formula	case	theory	remark	ε∞ perpendicular to c	high-frequency dielectric constant parallel to the c axis
wurtzite AlN doped with 27.1% Sc on the cation sites	(0001) film, εxx = εyy = 0%, single SQS cell (Al35Sc13N48)	LDA	the same calculation in r2SCAN+rVV10 missed its lab check	5.20	5.46
(Zn, Nb)-codoped w-GaN with Zn on 8.33% and Nb on 4.17% of cation sites	zero stress, one Ga42Zn4Nb2N48 special quasirandom structure (SQS)	HSE06	the same calculation in r2SCAN+rVV10 missed its lab check	5.29	5.44
(Mg, Hf)-codoped w-Al0.75Sc0.25N with Mg on 4.17% and Hf on 4.17% of cation sites	zero stress, one Al32Sc12Hf2Mg2N48 special quasirandom structure (SQS)	PBEsol	the same calculation in r2SCAN+rVV10 missed its lab check	5.34	5.66
wurtzite AlN doped with 16.7% Gd on the cation sites	(0001) film, εxx = εyy = +1%, single SQS cell (Al40Gd8N48)	LDA	the same calculation in r2SCAN+rVV10 missed its lab check	5.22	5.35
wurtzite-type Al0.67Sc0.33N containing Hf at 12.5% of cation sites and charge-balancing cation vacancies at 4.17% of cation sites	zero stress, one Al24Sc16Hf6N48 special quasirandom structure (SQS)	LDA	the same calculation in r2SCAN+rVV10 missed its lab check	5.86	6.42
wurtzite Al0.67Sc0.33N with compensating vacancies on 2.08% of the cation sites and compensating vacancies on 2.08% of the N sites	stress-free, one quasi-random Al31Sc16N47 cell	r²SCAN+rVV10	this method missed its lab check	5.03	5.31
wurtzite GaN doped with 16.7% Gd on the cation sites	zero stress, one Ga40Gd8N48 special quasirandom structure (SQS)	LDA	the same calculation in r2SCAN+rVV10 missed its lab check	6.26	6.36
(Zn, Ti)-codoped w-Al0.67Sc0.33N with Zn on 2.08% and Ti on 2.08% of cation sites	zero stress, one Al30Sc16TiZnN48 special quasirandom structure (SQS)	LDA	the same calculation in r2SCAN+rVV10 missed its lab check	5.50	5.86